DFT results

Task: estimate the DFT-LDA result for La2Fe4RhB4 (Fmmm).
Answer: N(E) within ~0.4 eV of EF 0.777 states/eV per atom, spin polarisation of the electronic states near the Fermi level -37.77 % and maximum atom-resolved spin moment 1.080 μB

Task: estimate the N12 result for In₄AuIrCaSr (P1, no. 1).
Answer: N(E) within ~0.4 eV of EF 0.474 states/eV per atom

Q: What does HSE06+D3(BJ) give for Sn₂VHfS₈ (P3m1, no. 156) (spin polarisation off)?
A: The N(E) within ~0.4 eV of EF is 0.190 states/eV per atom and the relative energy vs. FM start is 801.1 meV per V atom.

Q: What does DFT-LDA give for Cu₅Sn₂S₇ (C2, no. 5) (+2.4% isotropic strain within the (100) plane)?
A: The N(E) within ~0.4 eV of EF is 0.388 states/eV per atom.